Simulation summary

(001)-oriented fluorinated monoclinic HfO2 with 7.6 bridging F per nm², then modified by 5.7 exchanges per nm² of O for 2 F, recoil ejection of HfF from the surface, kick along the outward normal to the group HfF as a whole, which has 2 Hf-O and 5 Hf-F bonds to the surface and whose Hf lies 1.61 Å below the highest atom, 1.06 nm² cell at 0 K by r2SCAN (remark: not checked against measurements) → frozen-geometry removal energy E_rem of neutral HfF 21.37 eV
Cl-modified Si(100) (13.5 Cl atoms/nm² added to the clean p(2×2) buckled-dimer surface), recoil ejection of SiCl3 from the surface, kick along the outward normal to the group SiCl3 as a whole, which has 1 Si-Si bond to the surface and whose Si lies 1.88 Å below the highest atom, 1.18 nm² cell at 0 K by r2SCAN (remark: this method missed its lab check on differences between elements' cohesive energies) → frozen-geometry removal energy E_rem of neutral SiCl3 2.68 eV